First-principles data

Within AM05, In3PAsSb (Imm2) (remark: doubtful: it includes the strain energy of another functional's geometry) is found to have a formation energy per atom of -0.13 eV per atom.

Ni3Co3Fe2 (P4mm) was studied in GGA-PBEsol, where its formation energy per atom equals -0.04 eV per atom.

BiNaTe2 (R3m) was studied in r²SCAN (remark: doubtful: it includes the strain energy of another functional's geometry), where its formation energy per atom equals -0.46 eV per atom.

Sn6Cu3Au2Pd (R3) was studied in r²SCAN, where its formation energy per atom equals -0.13 eV per atom.

Within MACE-MPA-0 (machine-learned potential), Ge3SSeTe (P3m1) is found to have a formation energy per atom of -0.16 eV per atom.

Within LDA, B2 FeCo (Pm-3m) (remark: doubtful: it includes the strain energy of another functional's geometry) is found to have a formation energy per atom of 0.01 eV per atom.

Ti5Zr2HfN4 (Amm2) was studied in LDA (remark: doubtful: it includes the strain energy of another functional's geometry), where its formation energy per atom equals -1.55 eV per atom.

In the lab, PbMoO4 (I41/a) shows a formation enthalpy of -1051.9 kJ/mol (wulfenite, 298.15 K). Within r²SCAN, wulfenite (PbMoO4) (I41/a) is found to have a formation energy per atom of -1.98 eV per atom.